reaction Ru(C2H5)Cp(CO)2* + H* → RuCp(CO)2* + C2H6* on Ru(0001) precovered with 7.5 H per nm², surface cell area 1.59 nm²; optB88-vdW//rev-vdW-DF2 (remark: the same calculation in rev-vdW-DF2 missed its lab check on clean surfaces' barriers; the path may rise further; only an estimate, as no saddle converged); activation energy relative to the separately adsorbed reactants: 1.09 eV
Mo(CH3)F5* + H* -> MoF5* + CH4* on Mo (111); RPBE//rev-vdW-DF2 (remark: a much lower path may exist; further bonds break past the saddle); activation energy relative to the separately adsorbed reactants: 1.09 eV
surface reaction Ti(CH3)Br3(ads) + H(ads) → TiBr3(ads) + CH4(ads) on γ-TiAl(110), Al-terminated; r2SCAN+rVV10//rev-vdW-DF2 (remark: the same calculation in rev-vdW-DF2 missed its lab check; a much lower path may exist; the slab's lower magnetic state isn't used); activation energy relative to the separately adsorbed reactants: 1.56 eV
reaction Ir(cod)(Cp)* + O* → Ir(cyclo[CCHCHCHCH])(cod)* + OH* on Ir(111), cod: 1,5-cyclooctadiene; optB88-vdW//rev-vdW-DF2 (remark: the same calculation in rev-vdW-DF2 missed its lab check; a lower path, on which other bonds change too, may exist; only an estimate, as no saddle converged); activation energy relative to the separately adsorbed reactants: 0.70 eV